Calculated properties

At the r2SCAN level, the neutral Si vacancy (V(Si)) in monoclinic Ti₂GeSi (P2₁/m, no. 11) (under silicon-rich conditions) shows an E_f of 2.89 eV. At the HSE06 level, Mg on Al's site next to a vacancy of La in rhombohedral LaAlO3 (R-3c) (remark: the host may rearrange around Mg_Al–v_La(+1); a lower state of Mg_Al–v_La(+1) may be missing) shows a pair binding energy ((Mg(Al)-V(La))• from Mg(Al)× + V(La)•, energy cost of separating the pair) of 1.68 eV. According to r2SCAN, the (101̄1) face of hexagonal AlZr₅Sb₃ (P6₃/mcm, no. 193) (terminated by Sb over Zr) has a workfunction of 3.85 eV. According to r2SCAN, the (101) surface of KNaNdNbO5 (P4/nmm) (ending in Na over 2 O, from the bulk band edges) (remark: 4f levels left out) has a CBM depth below vacuum of 0.61 eV. According to r2SCAN, the (110) face of orthorhombic Al₂GaY₆ (Immm, no. 71) (terminated by a half-occupied layer of Ga over Y) has a surface energy γ of 1.14 J m⁻². According to DD-RSH-CAM, a K-for-C substitution (K(C)) in 4H-silicon carbide (Wyckoff position 2b at (1/3, 2/3, 0.44)) (remark: further charges may be stable) has a (+2/+3) triple donor level above the valence band of 1.15 eV, a (+2/+3) triple donor level below the conduction band of 2.21 eV, a (+1/+2) double donor level above the valence band of 1.73 eV, a (+1/+2) double donor level below the conduction band of 1.63 eV, a (0/+1) donor level above the valence band of 2.36 eV and a (0/+1) donor level below the conduction band of 1.00 eV. At the r2SCAN level, an isolated Al impurity in orthorhombic perovskite calcium ruthenium trioxide (remark: it replaces Ru; with a chemical potential of -1.4 eV for the replaced atom) shows a solution energy referenced to the solute's elemental chemical potential of -6.76 eV. According to r2SCAN, the (101) face of tetragonal TiSc₄N₄ (I4/m, no. 87) (terminated by Sc over N, Sc and N) has a surface energy γ of 1.91 J m⁻². According to r2SCAN, an isolated Zn impurity in tetragonal Zr₅Te₄ (I4/m, no. 87) (remark: it replaces Zr) has an enthalpy of solution at saturation of 1.17 eV and a volume change ΔV of -7.7 Å³ per solute atom. At the r2SCAN level, the copper–gallium anti-site defect pair in wurtzite-derived beta-copper gallium oxide (charge: 0) shows a formation energy of a pair of neighbouring anti-site defects of 0.50 eV. According to r2SCAN+rVV10 with HSE06 band edges, Li on Cd's site in Ag2CdGeTeSe3 (Cm) has a (−1/0) acceptor level above the valence band of 0.03 eV and a (−1/0) acceptor level below the conduction band of 0.66 eV. According to r2SCAN with HSE06 band edges, the Ba vacancy (V(Ba)) in monoclinic TiMg₃BaN₄ (Cm, no. 8) has a PL FWHM (300 K, electron capture, initial charge -1) of 0.45 eV. At the r2SCAN with HSE06 band edges level, a S-on-Si antisite defect (S(Si)) in tetragonal GeSiS₄ (I4̄, no. 82) shows a (−2/−1) double acceptor level above the valence band of 2.47 eV and a (−2/−1) double acceptor level below the conduction band of 1.11 eV. At the HSE06 level, the (101) face of orthorhombic CdAg₂SiTe₂Se₂ (Fmm2, no. 42) (terminated by 2 Te over Se, from the bulk band edges) shows a CBM depth below vacuum of 4.60 eV. At the r2SCAN with HSE06 band edges level, the Ag vacancy (V(Ag)) in monoclinic AgSnO₅As (C2/c, no. 15) (remark: further charges may be stable) shows a no-phonon line energy for electron trapping by the defect in charge state 0 of 1.23 eV, a lattice reorganization energy λ (e⁻ capture, initial q = 0) of 0.80 eV, a mean phonon energy ħω for electron capture at q = 0 of 53 meV, a lower-bound Huang-Rhys factor for capture of an electron by the defect with charge 0 of 15.2 and a classical electron capture barrier ΔE_b (initial charge 0) of 0.06 eV. At the HSE06 level, Sr on Zr's site in monoclinic ZrO2 (P21/c) (remark: the host may rearrange around Sr_Zr(0)) shows a (−2/0) transition level above the valence band of 1.28 eV and a (−2/0) transition level below the conduction band of 3.93 eV. According to r2SCAN, the (110) face of cubic IrMnTiGe (F4̄3m, no. 216) (terminated by IrMnTiGe over IrMnTiGe) has an isotropic surface stress f (tensile positive) of 3.7 N/m. According to r2SCAN with HSE06 band edges, an O self-interstitial (Oᵢ) in orthorhombic barium titanate (C222₁, no. 20) (in the growth limit that most favours this defect) (remark: further charges may be stable) has an energy of formation for net charge 0 with the electron chemical potential at the VBM of 2.69 eV and an energy of formation for net charge -2 with the electron chemical potential at the VBM of 7.24 eV. At the r2SCAN level, the (111) face of cubic MgBa₂TeO₆ (Fm3̄m, no. 225) (terminated by a half-occupied layer of Mg over BaO₃, from the bulk band edges) shows a valence band maximum below the vacuum level of 4.31 eV. At the r2SCAN+rVV10 level, a randomly substituted solid solution of Pb₀.₁₁₄Ge₀.₈₈₆Te (Fm3̄m, no. 225) (remark: The cell didn't keep the structure that is given, since the atoms of one kind of site moved 0.17 Å together, so its values are those of a distorted form) shows an atomic volume of 28.2 A^3/atom. At the r2SCAN with HSE06 band edges level, a N-for-O substitution (N(O)) in trigonal Sr₂BaO₃ (P3̄m1, no. 164) (2d site at (1/3, 2/3, 0.82), at the chemical potential limit minimizing the defect formation energy) shows a formation energy with the Fermi level at midgap of 1.29 eV. According to r2SCAN, the (101) face of tetragonal Co₄YB₄ (P4₂/nmc, no. 137) (terminated by a half-occupied layer of Y₂B₂ over Co) has a workfunction of 3.48 eV. At the r2SCAN level, a random alloy of Zr0.875Cr0.125O2 (P21/c) shows an E_f of -3.49 eV per atom. At the r2SCAN level, the (110) face of orthorhombic lithium orthotantalate (Pmn2₁, no. 31) (terminated by Li over O and Li, from the bulk band edges) shows a CBM depth below vacuum of 0.73 eV.